DFT results

Calculations on tetragonal Al4CuNi in No. 123 (same cell size and shape as AgCuAl4) with LDA yield an electronic DOS in a window of about ±0.2 eV centered on the Fermi energy of 0.390 states/eV per atom.
With optB86b-vdW, we obtain for trigonal Ga3InSSe3 in No. 156 (-1.6% biaxial strain parallel to (0001)) a theoretical lowest direct bandgap of 0.998 eV.
Calculations on rhombohedral As2PbSi in No. 160 (under 1.5 GPa) with LDA yield a cell volume per atom of 26.2 Å^3/atom.
With GFN1-xTB (tight binding), we obtain for orthorhombic Mo2ReS8W in No. 25 (under uniaxial strain of +3% in the [100] direction) (remark: doubtful: it relaxed to a cell whose proportions differ from the given one's by over 8%) a cell volume per atom of 17.7 Å^3/atom.
Calculations on an atomically thin sheet of ordered Hf0.5Ti0.5Te2 with PBEsol yield a work function Φ of 4.82 eV.
Calculations on orthorhombic CoFe in No. 38 (+2.4% (100) biaxial strain, out-of-plane dimension fixed) with PBEsol (remark: doubtful) yield a total energy per atom referenced to zero strain of 18.44 meV atom⁻¹.
Calculations on orthorhombic ordered AlP0.25As0.75 in No. 25 (+2.25% (001) biaxial strain, out-of-plane dimension fixed) with r2SCAN+D3(BJ) yield a theoretical energy band gap of 1.75 eV.
With MACE-MPA-0 (machine-learned potential), we obtain for tetragonal BiCa3O7P in No. 107 (remark: without LO-TO splitting) a highest optical phonon frequency at Γ of 842 1/cm.
With PBE, we obtain for rhombohedral ordered GaP0.25As0.75 in No. 160 (+1% (0001) biaxial strain, out-of-plane dimension fixed) a total energy per atom referenced to zero strain of 2.072 meV atom⁻¹ and a mean in-plane stress (negative in compression) of 1.564 GPa.
With r²SCAN, we obtain for monoclinic ordered Si0.5Ge2.5N4 in No. 6 (+3% biaxial strain parallel to (001)) (remark: doubtful) a hole conductivity effective mass (directional harmonic mean) of 1.343 mₑ and a total energy per atom referenced to zero strain of 24.57 meV atom⁻¹.
With PBEsol, we obtain for monoclinic Al3La3N2O6 in No. 8 (+3% strain along the [010] axis, no transverse cell relaxation) a theoretical lowest direct bandgap of 2.377 eV.
With PBE, we obtain for orthorhombic Ag2NiPd in No. 47 (remark: doubtful) an electronic DOS in a window of about ±0.2 eV centered on the Fermi energy of 0.962 states/eV per atom and a spin polarization ratio near the Fermi energy of -56.11 %.
Calculations on WC-type CV (+1% biaxial strain parallel to (0001)) with PBEsol yield an electronic DOS in a window of about ±0.2 eV centered on the Fermi energy of 0.863 states/eV per atom, a mean Fermi speed of 2.553 10⁵ m/s, a spin polarization ratio near the Fermi energy of -8.74 %, a largest single-site spin moment (m_max) of 0.501 Bohr magnetons, a total energy per atom referenced to zero strain of 2.830 meV atom⁻¹ and a mean in-plane stress (negative in compression) of 5.300 GPa.
Calculations on lacunar spinel AlMo4S8 in No. 216 with PBEsol yield a magnetic moment per atom of 0.04 μ_B/atom.
With LDA, we obtain for Si3CGe2 in I-4m2 (remark: doubtful) an electronic DOS in a window of about ±0.2 eV centered on the Fermi energy of 0.074 states/eV per atom.
With rev-vdW-DF2, we obtain for h-BN (under 1.5 GPa) an effective mass of electrons of 0.47 mₑ.
With TPSS, we obtain for cubic MnPd2Sb in No. 221 (remark: doubtful: it includes the strain energy of another functional's geometry) an energy relative to the ordered Fm-3m structure of 60.72 meV atom⁻¹.
Calculations on cubic NbO3Sr (under uniaxial strain of -1.5% in the [110] direction) with PET-OMAD-S (machine-learned potential) yield a lowest zone-center optical phonon frequency (negative if imaginary) of 66.99 1/cm.
With PBEsol, we obtain for 10H-CSi in No. 156 (+1.2% biaxial strain parallel to (0001)) a strain component in the direction normal to (0001) of -0.251 %.
Calculations on tetragonal AlNbO7Sr3 in No. 107 with PBEsol yield a formation energy from the elements of -3.02 eV/atom.
Calculations on tetragonal Au2GeS4Zn in No. 121 (same cell size and shape as Au2ZnSnS4) with r²SCAN yield an average nearest-neighbor distance ⟨dNN⟩ of 2.375 Å and an average distance from the Ge site to its 4 nearest neighbors of 2.295 Å.
Calculations on trigonal CaMg2Sb2 in No. 164 with LDA (VWN) yield a hole conductivity effective mass (directional harmonic mean) of 0.202 mₑ.
With PET-OMat-S (machine-learned potential), we obtain for ScCuCdAl in F-43m a lowest zone-center optical phonon frequency (negative if imaginary) of 116.2 1/cm.
With PET-MAD-S 1.6 (machine-learned potential), we obtain for monoclinic C4TaTi4W3 in No. 8 (+3% biaxial strain parallel to (001)) a cell volume per atom of 13.2 Å^3/atom.